DFT results

orthorhombic Fe3Cu (#65); DFT-r2SCAN (remark: metallic, and in good metals electrons carry most of the heat); Pugh's ductility index (B/G) 2.51; P-wave velocity V_P 5.65 km s⁻¹; transverse speed of sound 2.88 km s⁻¹; Debye velocity 3.23 km s⁻¹; Debye characteristic temperature 423 K; κ_L,min 1.2 W/(m K)